DFT results

Crystal	Space group	Method	Net moment [μB/atom]
LiCu5Nb2S8	I-4m2	DFT-r2SCAN	0.0